Computed values

a (30-1)-oriented ordered Mg0.4Cd0.2Zn0.4Se surface in #5 was studied in r2SCAN, where its ionization energy equals 6.17 eV.
Within r2SCAN+rVV10, a (110)-oriented chalcopyrite GaAs0.5P0.5 surface is found to have an ionization energy of 5.36 eV.
a (010)-oriented Gd1 O4 Ta1 surface in #13 was studied in r2SCAN, where its ionization energy equals 7.64 eV.
a (121)-oriented Ag1 Li3 S2 surface in #72 was studied in r2SCAN, where its ionization energy equals 4.75 eV.
a (010)-oriented B1 Cu1 S1 Se1 surface in #9 was studied in r2SCAN+rVV10, where its ionization energy equals 5.37 eV.
Within r2SCAN+rVV10, a (100)-oriented Cu2 Hg1 Se2 Sn1 Te2 surface in #5 is found to have an ionization energy of 4.89 eV.
The (11-2) surface of Na3Cu2FeO6 in C2/m was studied in r2SCAN+U, where its ionization energy equals 4.74 eV.
Within r2SCAN, a (20-1)-oriented In4 O8 Sn1 surface in #12 is found to have an ionization energy of 7.53 eV.
Within r2SCAN, a (110)-oriented In1 Rb1 Te2 surface in #140 is found to have an ionization energy of 3.44 eV.
a (10-14)-oriented Rb1 Tb1 Te2 surface in #166 was studied in r2SCAN (remark: 4f levels left out), where its ionization energy equals 4.63 eV.
Within r2SCAN, the (0001) surface of ternary skutterudite Ge3Ir2Se3 in R-3 is found to have an ionization energy of 5.56 eV.
Within r2SCAN+rVV10, the (210) surface of LiInGe2O6 in Pbca is found to have an ionization energy of 7.64 eV.
a (100)-oriented Gd1 O3 Ti1 surface in #62 was studied in r2SCAN+rVV10, where its ionization energy equals 3.18 eV.
Within r2SCAN, a (110)-oriented Ca2 Ga1 N4 P1 surface in #31 is found to have an ionization energy of 2.76 eV.
Within r2SCAN, a (11-20)-oriented ordered ZnSe0.8S0.2 surface in #160 is found to have an ionization energy of 6.02 eV.
Within r2SCAN, a (100)-oriented Cu2 O7 Sr4 surface in #14 is found to have an ionization energy of 3.52 eV.